Computed values

According to PBEsol on HSE06 geometries, Mn on La's site in hexagonal La2O3 [P-3m1] (charge -1, spin 5/2, about C3v symmetry, nucleus: La with 7 O at 2.33 to 2.79 Å, 3.42 Å from the atom with the most spin, mean of 3 alike) has an atomic spin population (Voronoi partitioning) of 0.005 electrons.

At the PBEsol ΔSCF on HSE06 geometries level, an O atom (bonded to 1 H at 0.98 Å and 3 In at 2.27 to 2.30 Å; bonded to the added H; 2.8 Å into the bixbyite In2O3 from the interface) at Hf on In's site with added H (charge +2; 3.6 Å into the bixbyite In2O3 from the interface) in a stack of amorphous Al2O3 film on bixbyite-phase In2O3(001) (remark: atoms' shifts narrowly missed their lab check; one small model of the interface) shows a core-level O 1s binding-energy shift (relative to the mean line inside the bixbyite In2O3 without the defect) of 2.26 eV, an initial-state part of the O 1s shift (relative to the mean line inside the bixbyite In2O3 without the defect) of 1.61 eV and a final-state (screening) part of the O 1s shift (relative to the mean line inside the bixbyite In2O3 without the defect) of 0.65 eV.

According to PBE0-D3(BJ)//ωB97X-D3(BJ), the gas-phase silylation Ir(acac)(cod) + SiHCl3 → Ir(SiCl3)(cod) + Hacac (Hacac: acetylacetone (enol), acac: acetylacetonate, cod: 1,5-cyclooctadiene) (remark: not checked against measurements; an atom bridges the metal and another atom in the product) has an enthalpy change from reactants to products at 298 K of 79.2 kJ/mol.

According to HSE06 + one-dimensional multiphonon theory, substitutional carbon on the oxygen site in wurtzite zinc oxide [P6_3mc] (net magnetization 2 μB (q = 0), 1 μB (q = -1)) (remark: such values missed their lab check badly, and real capture can be far faster) has a direct multiphonon electron capture cross-section at 300 K, charge state 0 of 7.9e-18 cm², a direct multiphonon electron capture cross-section at 150 K, charge state 0 of 6.1e-18 cm², a direct multiphonon electron capture cross-section at 450 K, charge state 0 of 8.5e-18 cm², a direct multiphonon rate coefficient for electron capture at T = 300 K into the defect with initial charge q = 0 of 1.9e-10 cm³/s and an E_σ for electron capture near 300 K, initial charge state q = 0 of 0.01 eV.

At the r2SCAN meta-GGA level, F on O's site next to N on O's site in ZrSiO4 [I41/amd] (charge 0, atom: N with 1 Si at 1.62 Å and 2 Zr at 2.08 to 2.14 Å, part of the defect) shows a ground-state q_Bader(N) of -1.91 e.

At the PBE0-D3(BJ)/SMD//B3LYP-D4 level, Ge–Ge bond oxidation in GeH(OH)2-GeH3 (a germanium cluster model) by H2SO5 in aqueous solution (stepwise oxidation mechanism, with 3 additional explicit waters, etchant as a preformed complex at 1 M) (remark: this method missed its lab check; B3LYP-D4 and ωB97M-V disagree, so the saddle may be misplaced; ωB97M-V's barriers for Ge and SiGe are far above those from measured etch rates) shows a ΔG‡ at 25 °C (maximum rise in G from the reactants or any prior minimum) of 77.3 kJ/mol and a log10 of the per-bond transition state theory rate in s⁻¹ at 25 °C with 1 M preformed etchant complex of -0.8.

According to r2SCAN meta-GGA, an isolated [10-10] wire in vacuum, 1.66 nm in diameter, of molybdenum phosphide [P-6m2] (84 atoms per unit cell, composition Mo42P42) (remark: not checked against measurements; magnetic here, unlike the bulk, perhaps spuriously) has an excess energy with respect to bulk at 0 K of 0.544 eV atom⁻¹ and a (E − E_bulk)/A at 0 K (A the nominal surface area) of 2.50 J/m2.

According to r2SCAN on r2SCAN+rVV10 geometries, a Si atom (in Cl3Si; bonded to 3 Cl, and to O of the surface) of the adsorbed product of the step SiCl4 → SiCl3* + Cl* on bare monoclinic HfO2(-111) (coverage 0.76 per nm²) (remark: the product may have lower forms) has a Bader atomic charge q(Si) in the electronic ground state of 2.98 e, a final-state Bader charge of Si, including the core-hole charge of 2.62 e and an extra electrons in the adsorbate's Bader volumes with the core hole relative to the ground state (overestimate of charge transfer) of 0.30.